Calculated properties

Calculations on the (11-20) surface of corundum-type V2O3 (space group R-3c) (9.5 Å film) with PBEsol (remark: doubtful) yield a work function φ of 4.1 eV. When V2O3 (R-3c) is measured, the work function is 4.9 eV (average for clean surface).
Calculations on an orthorhombic MgNi₅(1 0 0) slab (space group Cmmm) (10.7 Å slab) with r2SCAN+rVV10 yield a work function φ of 4.5 eV.
Calculations on a tetragonal AgIn₈(1 0 0) slab (space group I4/mmm) (9.8 Å slab) with LDA yield a work function φ of 4.1 eV.
With HSE06, we obtain for the (001) surface of YGe (space group I41/amd) (5.3 Å film) (remark: doubtful) a work function φ of 2.7 eV.
Calculations on a rhombohedral LaRh₂CoGa₄(11-20) slab (space group R-3m) (6.2 Å slab) with PBEsol yield a work function φ of 4.1 eV.
Calculations on a tetragonal LaFeSi₃(1 0 0) slab (space group I4mm) (4.1 Å slab) with PBEsol yield a work function φ of 4.0 eV.
Calculations on a tetragonal Y₂RuNi(1 1 0) slab (space group P4/mmm) (9.5 Å slab) with LDA yield a work function φ of 3.1 eV.
With rev-vdW-DF2, we obtain for a (11-20) film of Mg3Pd (about 12 Å thick, with Li for the outermost Mg) a work function φ of 3.4 eV.
With TM, we obtain for a rhombohedral Ti₃Mo₃Al₂(10-10) slab (space group R32) (10.2 Å slab) a work function φ of 4.0 eV.
Calculations on a tetragonal MgSc₂Mn(1 1 0) slab (space group P4/mmm) (6.7 Å slab) with PBEsol yield a work function φ of 3.6 eV.
Calculations on an orthorhombic CaPtGa₂(0 0 1) slab (space group Cmcm) (10.4 Å slab) with HSE06 yield a work function φ of 4.0 eV.
With PBEsol, we obtain for a cubic Pd₆BBi₂(1 1 1) slab (space group Fm-3m) (9.6 Å slab) a work function φ of 4.6 eV.